Calculations on Zn on Ti's site in rutile TiO2 in P42/mnm (charge -1, spin 1/2, about Cs symmetry, nucleus: Zn with 6 O at 2.05 to 2.11 Å, part of the defect, 2.11 Å from the atom with the most spin) with hybrid DFT (HSE06) (remark: this charge is never the stable one) yield a C$_Q$(⁶⁷Zn) of 5.93 MHz, an asymmetry parameter of the electric-field-gradient (EFG) tensor of 0.63, a local spin population from Voronoi analysis of -0.001 electrons, a local s-channel spin population (PAW-sphere projection) of -0.002 electrons, a p-orbital spin population in the atom's PAW sphere of -0.003 electrons and a N$_d$↑ − N$_d$↓ in the atom's PAW sphere of 0.004 electrons. With LAK on r²SCAN geometries, we obtain for an O atom (bonded to 2 In and 1 Ga at 1.86 to 2.10 Å) in amorphous phase of In-Ga-Zn-O with 1:4:1 cation stoichiometry (defect-free, melt-quenched sample 8) (remark: such values missed their lab check; a learned potential made the glass) a ¹⁷O C_Q of 6.06 MHz. With DFT (r2SCAN), we obtain for N on O's site next to Zr on Al's site in alpha-Al2O3 in R-3c (charge -1, C1 symmetry, local vibrational mode: the only one) (remark: its lab check passed, but had no case like this; may lie within the host's longitudinal optical band) a harmonic ¹⁴N → ¹⁵N isotope shift for the defect N atom of -19.5 cm⁻¹. Calculations on the C$_{\mathrm{i}}$–Vac$_{\mathrm{Si}}$ center in hexagonal NbSi$_2$ in P6$_2$22 with RPBE + defect scattering theory (remark: not checked against measurements) yield an orientationally averaged specific residual resistivity (dilute limit) of 43.7 μΩ cm per at.%. With binary-encounter-Bethe (BEB) theory on G0W0 levels//ωB97X-D3(BJ), we obtain for gaseous ZnEt2(NHMe2) (name: (dimethylamine)diethylzinc) (remark: not checked against measurements) a position of the maximum in the electron ionisation cross-section of 77 eV. With ωB97M-V/SMD//B3LYP-D4, we obtain for the fourth intermediate in the aqueous cleavage of the Ge-O bond of Ge(OH)F2-OGe(OH)3 (a cluster model of GeO2) by HF2⁻ (3 further explicit waters, etchant at 1 mol/L, associative path; at this point: adduct) a WBI(Ge–O_leaving) of 0.55, an IAO partial charge of the central Ge of 1.82 e and a leaving O atom charge (IAO) of -0.93 e. With DFT (r2SCAN), we obtain for an O atom (bonded to 1 In and 2 Ga; 1.74 Å from the defect) at an O vacancy holding two H (charge +2; as one H on metal and a hydroxyl; the missing O was bonded to 3 Ga; nearest metals Ga at 1.9 Å, Ga at 2.0 Å, Ga at 2.4 Å, In at 3.3 Å and Ga at 3.3 Å) in amorphous In-Ga oxide (In:Ga = 1:1) (remark: such values missed their lab check; a learned potential made the glass) a ¹⁷O C_Q of -3.31 MHz and an EFG tensor asymmetry of 0.57. With DD-PBE0 on HSE06 geometries, we obtain for In on Si's site next to Pt on Si's site in diamond cubic Si in Fd-3m (charge 0, spin 1/2, about Cs symmetry) a net spin magnetization summed over all In sites of 0.01 electrons, a net spin magnetization summed over all Pt sites of 0.17 electrons and a net spin magnetization summed over all Si sites of 0.81 electrons.